Calculated properties

r²SCAN+rVV10 with HSE06 band edges predicts that tetragonal silver hexafluorotantalate (102) contacted by rhombohedral PdCoO2(0001) (remark: this method failed a lab check: a barrier's change between two metals on one substrate) has an n-type Schottky barrier of 2.78 eV and a p-type Schottky barrier of 2.42 eV. r²SCAN+rVV10 with HSE06 band edges gives a cubic lanthanum aluminate (110)/tetragonal CdZnTe2(100) [zincblende (110)] heterostructure a VBO (LaAlO3 − CdZnTe2) of -3.00 eV and a CBO (LaAlO3 − CdZnTe2) of 0.34 eV.